DFT results

## hydroxylated rutile SnO2(110), with 4.7 terminal OH and 4.7 bridging OH per nm², after replacing 7.0 OH per nm² by Cl, 1.29 nm² cell
HSE06//r2SCAN+rVV10 results
remark: sensitive to the slab's thickness
shift of the vacuum level from the unmodified surface (against the potential deep in the slab): 1.09 eV

## initially bare Si0.5Ge0.5(100), with buckled dimers (p(2×2)), after adsorbing 13.1 Br per nm², 1.23 nm² cell
r2SCAN+rVV10 results
remark: a rebuilt layer, which a real surface needn't reach; one random arrangement of the alloy; this method missed its lab check on level shifts
shift of the vacuum level from the unmodified surface (against the potential deep in the slab): 0.74 eV

## chlorine-modified In$_2$O$_3$(111) (bixbyite, bare starting surface, 5.1 substitutions/nm², each replacing one O with 2 Cl), 1.78 nm² cell
RPBE//r2SCAN+rVV10 results
remark: a rebuilt layer, which a real surface needn't reach
shift of the vacuum level from the unmodified surface (against the potential deep in the slab): 1.72 eV

## initially adsorbate-free monoclinic HfO$_2$($\bar{1}$11) after uptake of 0.8 HCl per nm², 1.31 nm² cell
RPBE//r2SCAN+rVV10 results
shift of the vacuum level from the unmodified surface (against the potential deep in the slab): 0.10 eV

## Cl-substituted β-Si$_3$N$_4$(0001) (rearranged, initially clean, 0.7 N replaced per nm², 3 Cl per replaced N), 1.50 nm² cell
HSE06//r2SCAN+rVV10 results
remark: a rebuilt layer, which a real surface needn't reach
shift of the vacuum level from the unmodified surface (against the potential deep in the slab): 0.19 eV

## Cl adsorbed on clean AlN(10$\bar{1}$0), coverage 2.2 nm⁻², 0.93 nm² cell
r2SCAN+rVV10 results
shift of the vacuum level from the unmodified surface (against the potential deep in the slab): 0.58 eV

## α-quartz SiO$_2$(0001) with an initial geminal silanol density of 9.7 OH nm⁻², following HF adsorption at 0.7 nm⁻², 1.44 nm² cell
r2SCAN+rVV10 results
shift of the vacuum level from the unmodified surface (against the potential deep in the slab): -0.26 eV

## dimer-reconstructed Si(100)-(2×1) surface, each dimer atom capped by one H, after uptake of 3.4 HF nm⁻², 1.18 nm² cell
rev-vdW-DF2//r2SCAN+rVV10 results
remark: a rebuilt layer, which a real surface needn't reach; r2SCAN+rVV10 missed its lab check on level shifts
shift of the vacuum level from the unmodified surface (against the potential deep in the slab): 0.61 eV

## hydroxylated h-La$_2$O$_3$(0001) (rearranged, surface OH) after OH → F substitution at 5.0 nm⁻², 1.20 nm² cell
rev-vdW-DF2//r2SCAN+rVV10 results
shift of the vacuum level from the unmodified surface (against the potential deep in the slab): 0.58 eV

## S-substituted monoclinic ZrO$_2$($\bar{1}$11) (10.5 O/nm² replaced, initially bare surface), 1.33 nm² cell
HSE06//r2SCAN+rVV10 results
remark: a rebuilt layer, which a real surface needn't reach
shift of the vacuum level from the unmodified surface (against the potential deep in the slab): 1.26 eV

## hydroxylated α-Al$_2$O$_3$(0001) with 15.3 × 10¹⁴ bridging OH cm⁻², after replacing 5.1 × 10¹⁴ OH cm⁻² by Cl, 1.37 nm² cell
r2SCAN+rVV10 results
remark: a rebuilt layer, which a real surface needn't reach
shift of the vacuum level from the unmodified surface (against the potential deep in the slab): 2.63 eV

## previously adsorbate-free noncrystalline InGaZnO$_4$ surface in which 12.0 oxygen atoms per nm² have been exchanged for sulfur, 1.16 nm² cell
rev-vdW-DF2//r2SCAN+rVV10 results
remark: a rebuilt layer, which a real surface needn't reach; one patch of a glass that a learned potential made; the slab may be too thin
shift of the vacuum level from the unmodified surface (against the potential deep in the slab): 0.23 eV

## 4H-SiC(0001), with one H on each top Si atom, after adsorbing 6.1 O per nm², 0.98 nm² cell
RPBE//r2SCAN+rVV10 results
remark: a rebuilt layer, which a real surface needn't reach; on the hexagonally stacked one of this polytype's two terraces; r2SCAN+rVV10 missed its lab check on level shifts; this coverage is unstable against its neighbours, or a lower structure was missed
shift of the vacuum level from the unmodified surface (against the potential deep in the slab): -2.06 eV

## restructured a-Ta$_2$O$_5$ with OH groups after adsorption of 1.6 HF molecules per nm², 1.27 nm² cell
rev-vdW-DF2//r2SCAN+rVV10 results
remark: one patch of a glass that a learned potential made
shift of the vacuum level from the unmodified surface (against the potential deep in the slab): 0.50 eV

## initially clean rutile TiO$_2$(110) with 0.9 adsorbed HBr molecules per nm², 1.15 nm² cell
r2SCAN+rVV10 results
remark: sensitive to the slab's thickness
shift of the vacuum level from the unmodified surface (against the potential deep in the slab): 0.14 eV

## HF-covered GaN(10$\bar{1}$0) (9.1 HF/nm², initially bare), 0.99 nm² cell
rev-vdW-DF2//r2SCAN+rVV10 results
remark: a rebuilt layer, which a real surface needn't reach
shift of the vacuum level from the unmodified surface (against the potential deep in the slab): 0.31 eV

## originally bare (10$\bar{1}$0) face of wurtzite-type ZnO after uptake of 0.7 HF molecules per square nanometer, 1.34 nm² cell
r2SCAN+rVV10 results
shift of the vacuum level from the unmodified surface (against the potential deep in the slab): 0.04 eV

## 1L MoS$_2$, chlorine-for-sulfur substitution, 2.9 atoms/nm², 1.40 nm² cell
HSE06//r2SCAN+rVV10 results
shift of the vacuum level from the unmodified surface (against the potential deep in the slab): -0.12 eV

## clean p(2×2)-reconstructed Ge(100) surface with asymmetric (buckled) dimers after uptake of 6.3 Cl atoms/nm², 1.28 nm² cell
rev-vdW-DF2//r2SCAN+rVV10 results
remark: r2SCAN+rVV10 missed its lab check on level shifts
shift of the vacuum level from the unmodified surface (against the potential deep in the slab): 1.42 eV

## H-adsorbed β-Ga$_2$O$_3$(010) (rearranged, initially bare, 7.3 atoms/nm²), 1.37 nm² cell
RPBE//r2SCAN+rVV10 results
remark: a rebuilt layer, which a real surface needn't reach
shift of the vacuum level from the unmodified surface (against the potential deep in the slab): -1.52 eV